Task: estimate the CCSD(T)//ωB97X-D3(BJ) result for the gas-phase protolysis TiH2CpCl + H2 → TiH3Cp + HCl (remark: the same calculation in ωB97M-V missed its lab check on transition metals' reaction enthalpies).
Answer: reaction enthalpy at 298 K 211.8 kJ/mol

Task: estimate the ωB97M-V//ωB97X-D3(BJ) result for the ligand redistribution SiH2ClCH3(g) + AlH3(g) → SiH3Cl(g) + AlH2(CH3)(g) (remark: not checked against measurements).
Answer: reaction enthalpy at 298 K 8.0 kJ/mol, Gibbs energy of reaction at 100 °C and 1 bar 2.3 kJ/mol, Gibbs energy of reaction at 200 °C and 1 bar 1.1 kJ/mol, Gibbs energy of reaction at 300 °C and 1 bar 0.0 kJ/mol and Gibbs energy of reaction at 400 °C and 1 bar -1.0 kJ/mol

Q: What does r2SCAN-D4//ωB97X-D3(BJ) give for the gas-phase protolysis Ta((CH3)3CN)(N(CH3)2)3 + H2O2 → Ta((CH3)3CN)(N(CH3)2)2(OOH) + HN(CH3)2 (remark: the same calculation in ωB97M-V missed its lab check on transition metals' reaction enthalpies)?
A: The reaction enthalpy at 298 K is -72.2 kJ/mol.

Task: estimate the r2SCAN-D4//ωB97X-D3(BJ) result for the gas-phase abstraction Si(CH3)3(N(CH3)2) + CF3 → Si(CH3)3(N(CH2)(CH3)) + CHF3.
Answer: reaction enthalpy at 298 K -59.9 kJ/mol

Task: estimate the r2SCAN-D4//ωB97X-D3(BJ) result for the gas-phase ligand exchange SiH3N(CH3)2 + H2O2 → SiH2(N(CH3)2)(OOH) + H2.
Answer: reaction enthalpy at 298 K -104.0 kJ/mol

Q: What does ωB97M-V//ωB97X-D3(BJ) give for the gas-phase ligand exchange SiHCl3 + Ga(CH3)3 → SiCl3CH3 + GaH(CH3)2 (remark: not checked against measurements)?
A: The reaction enthalpy at 298 K is -32.1 kJ/mol, the Gibbs energy of reaction at 100 °C and 1 bar is -30.8 kJ/mol, the Gibbs energy of reaction at 200 °C and 1 bar is -31.0 kJ/mol, the Gibbs energy of reaction at 300 °C and 1 bar is -31.3 kJ/mol and the Gibbs energy of reaction at 400 °C and 1 bar is -31.6 kJ/mol.

Q: What does CCSD(T)//ωB97X-D3(BJ) give for the gas-phase conversion of MoO(OH)2Cl2 to MoO(OH)3Cl via protonolysis by H2O with release of HCl (remark: the same calculation in ωB97M-V missed its lab check on transition metals' reaction enthalpies)?
A: The reaction enthalpy at 298 K is 21.6 kJ/mol.

Task: estimate the PW6B95-D3(BJ)//ωB97X-D3(BJ) result for the gas-phase oxidative addition RhCp + Cl2 → RhCpCl2 (remark: the same calculation in ωB97M-V missed its lab check on transition metals' reaction enthalpies).
Answer: reaction enthalpy at 298 K -424.2 kJ/mol

Q: What does r2SCAN-D4//ωB97X-D3(BJ) give for the ligand redistribution Ti(CH3)2Cl2(g) + Al(CH3)3(g) → Ti(CH3)3Cl(g) + Al(CH3)2Cl(g) (remark: not checked against measurements)?
A: The reaction enthalpy at 298 K is 21.9 kJ/mol.

Q: What does CCSD(T)//ωB97X-D3(BJ) give for the vapor-phase exchange reaction of Si(CH3)3(N(CH3)2) with SiCl(CH3)3 producing SiCl(CH3)2(N(CH3)2) and Si(CH3)4 (remark: not checked against measurements)?
A: The reaction enthalpy at 298 K is -9.0 kJ/mol.

Q: What does ωB97M-V//ωB97X-D3(BJ) give for the ligand redistribution Hf(CH3)3Cl(g) + Al(CH3)3(g) → Hf(CH3)4(g) + Al(CH3)2Cl(g) (remark: not checked against measurements)?
A: The reaction enthalpy at 298 K is 42.4 kJ/mol, the Gibbs energy of reaction at 100 °C and 1 bar is 43.3 kJ/mol, the Gibbs energy of reaction at 200 °C and 1 bar is 43.2 kJ/mol, the Gibbs energy of reaction at 300 °C and 1 bar is 43.0 kJ/mol and the Gibbs energy of reaction at 400 °C and 1 bar is 42.7 kJ/mol.

Task: estimate the PW6B95-D3(BJ)//ωB97X-D3(BJ) result for the ligand redistribution Nb(CH3O)5(g) + Zn(C2H5)2(g) → Nb(C2H5)(CH3O)4(g) + Zn(C2H5)(CH3O)(g) (remark: not checked against measurements).
Answer: reaction enthalpy at 298 K 65.9 kJ/mol

Task: estimate the r2SCAN-D4//ωB97X-D3(BJ) result for the gas-phase conversion of WO(NH2)F3 to WO(NH2)2F2 via protonolysis by NH3 with release of HF (remark: the same calculation in ωB97M-V missed its lab check on transition metals' reaction enthalpies).
Answer: reaction enthalpy at 298 K 51.6 kJ/mol

Q: What does r2SCAN-D4//ωB97X-D3(BJ) give for the ligand redistribution MoH(O)2Cl(g) + AlH3(g) → MoH2(O)2(g) + AlH2Cl(g) (remark: not checked against measurements)?
A: The reaction enthalpy at 298 K is -7.8 kJ/mol.

Task: estimate the ωB97M-V//ωB97X-D3(BJ) result for the oxidative addition reaction Ir(Me-amd)(CO)(g) + CH3OH(g) → IrH(Me-amd)(CH3O)(CO)(g) (Me-amd: N,N'-dimethylacetamidinate) (remark: this method missed its lab check on transition metals' reaction enthalpies).
Answer: reaction enthalpy at 298 K -126.9 kJ/mol, Gibbs energy of reaction at 100 °C and 1 bar -60.0 kJ/mol, Gibbs energy of reaction at 200 °C and 1 bar -41.9 kJ/mol, Gibbs energy of reaction at 300 °C and 1 bar -24.0 kJ/mol and Gibbs energy of reaction at 400 °C and 1 bar -6.4 kJ/mol

Task: estimate the PBE0-D3(BJ)//ωB97X-D3(BJ) result for the ligand redistribution ZrF4(g) + TiCl4(g) → ZrClF3(g) + TiCl3F(g) (remark: not checked against measurements).
Answer: reaction enthalpy at 298 K -1.0 kJ/mol

Q: What does PBE0-D3(BJ)//ωB97X-D3(BJ) give for the gas-phase conversion of MoO2F2 to MoO2(OOH)F via protonolysis by H2O2 with release of HF (remark: the same calculation in ωB97M-V missed its lab check on transition metals' reaction enthalpies)?
A: The reaction enthalpy at 298 K is 10.9 kJ/mol.

Q: What does PBE0-D3(BJ)//ωB97X-D3(BJ) give for the vapor-phase protonolysis (η⁵-C5H5)Ta(CO)4 + HBr → TaBr(CO)4 + CpH (remark: the same calculation in ωB97M-V missed its lab check on transition metals' reaction enthalpies)?
A: The reaction enthalpy at 298 K is 84.7 kJ/mol.

Q: What does PW6B95-D3(BJ)//ωB97X-D3(BJ) give for the ligand redistribution WOF4(g) + SiCl4(g) → WOClF3(g) + SiCl3F(g) (remark: not checked against measurements)?
A: The reaction enthalpy at 298 K is -28.5 kJ/mol.

Task: estimate the r2SCAN-D4//ωB97X-D3(BJ) result for the ligand redistribution MoO2(CH3)Cl(g) + Al(CH3)3(g) → MoO2(CH3)2(g) + Al(CH3)2Cl(g) (remark: not checked against measurements).
Answer: reaction enthalpy at 298 K -29.6 kJ/mol

Task: estimate the PW6B95-D3(BJ)//ωB97X-D3(BJ) result for the gas-phase protolysis Co(EtCp)2 + HI → Co(EtCp)I + EtCpH (EtCpH: 1-ethylcyclopentadiene) (remark: the same calculation in ωB97M-V missed its lab check on transition metals' reaction enthalpies).
Answer: reaction enthalpy at 298 K -10.2 kJ/mol

Task: estimate the r2SCAN-D4//ωB97X-D3(BJ) result for the gas-phase oxidative-addition pathway from IrCl3 + CH3OH to IrH(CH3O)Cl3 (remark: the same calculation in ωB97M-V missed its lab check on transition metals' reaction enthalpies; strong spin-orbit coupling is left out).
Answer: reaction enthalpy at 298 K -71.0 kJ/mol

Task: estimate the CCSD(T)//ωB97X-D3(BJ) result for the ligand redistribution CoCl2(g) + SiH(CH3)3(g) → CoHCl(g) + SiCl(CH3)3(g) (remark: not checked against measurements).
Answer: reaction enthalpy at 298 K 44.5 kJ/mol

Q: What does CCSD(T)//ωB97X-D3(BJ) give for the gas-phase protolysis SiCl(CH3)2(NH2) + NH3 → SiCl(CH3)(NH2)2 + CH4?
A: The reaction enthalpy at 298 K is -65.2 kJ/mol.

Task: estimate the PW6B95-D3(BJ)//ωB97X-D3(BJ) result for the gas-phase reaction Hf(N(CH3)2)3Cp + SiH(NH2)3 → HfH(N(CH3)2)3 + Si(NH2)3(cyclo[CHCHCHCHCH]) (second reactant: a molecular model of a hydride on nitride; surface modeled: silicon nitride) (remark: not checked against measurements).
Answer: reaction enthalpy at 298 K 160.0 kJ/mol

Task: estimate the CCSD(T)//ωB97X-D3(BJ) result for the gas-phase reaction Al(CH3CH(CH3)O)(CH3)(OH) + H2O → Al(CH3CH(CH3)O)(OH)2 + CH4.
Answer: reaction enthalpy at 298 K -133.3 kJ/mol

Q: What does CCSD(T)//ωB97X-D3(BJ) give for the gas-phase conversion of Pt(CH3)2(CO)2 to Pt(CH3)I(CO)2 via protonolysis by HI with release of CH4 (remark: the same calculation in ωB97M-V missed its lab check on transition metals' reaction enthalpies)?
A: The reaction enthalpy at 298 K is -133.3 kJ/mol.

Q: What does PBE0-D3(BJ)//ωB97X-D3(BJ) give for the gas-phase conversion of HfI4 to Hf(CH3S)I3 via protonolysis by CH3SH with release of HI (remark: the same calculation in ωB97M-V missed its lab check on transition metals' reaction enthalpies)?
A: The reaction enthalpy at 298 K is 46.1 kJ/mol.

Task: estimate the ωB97M-V//ωB97X-D3(BJ) result for the gas-phase protolysis Rh(Me-amd)(CO)2 + HBr → RhBr(CO)2 + HMe-amd (HMe-amd: N,N'-dimethylacetamidine, Me-amd: N,N'-dimethylacetamidinate) (remark: this method missed its lab check on transition metals' reaction enthalpies).
Answer: reaction enthalpy at 298 K 26.0 kJ/mol, Gibbs energy of reaction at 100 °C and 1 bar 7.3 kJ/mol, Gibbs energy of reaction at 200 °C and 1 bar 1.6 kJ/mol, Gibbs energy of reaction at 300 °C and 1 bar -4.1 kJ/mol and Gibbs energy of reaction at 400 °C and 1 bar -9.8 kJ/mol

Task: estimate the CCSD(T)//ωB97X-D3(BJ) result for the gas-phase protolysis SiH3N(CH3)2 + PH3 → CH3N(CH3)SiH2PH2 + H2.
Answer: reaction enthalpy at 298 K -12.0 kJ/mol

Q: What does r2SCAN-D4//ωB97X-D3(BJ) give for the gas-phase protolysis HfFI3 + HF → HfF2I2 + HI (remark: the same calculation in ωB97M-V missed its lab check on transition metals' reaction enthalpies)?
A: The reaction enthalpy at 298 K is -44.1 kJ/mol.

Task: estimate the r2SCAN+rVV10//PBE0-D3(BJ) result for the gas-phase reaction CH3C(CH3)NCHCH2 → CH3C(CH3)NH + C2H2 (remark: not checked against measurements).
Answer: reaction enthalpy at 298 K 166.4 kJ/mol